compound	symmetry	method	atomic volume [A^3/atom]
monoclinic BaBe2Cl6	C2	r2SCAN+rVV10	22.6
BeHI	Pna21	r²SCAN	20.2